First-principles data

## NiCu2Zn (P4/mmm), -3% [001] uniaxial strain
PBEsol results
near-Fermi-level density of states (DOS, window half-width ≈ 0.2 eV): 0.280 states/eV per atom
⟨vF⟩: 6.550 10⁵ m/s
energy relative to the unstrained structure: 3.919 meV atom⁻¹
applied uniaxial stress (σ > 0 for tension): -3.432 GPa

## HfTiZr2S8 (I-42m)
PBEsol results
calculated minimum direct band gap: 0.685 eV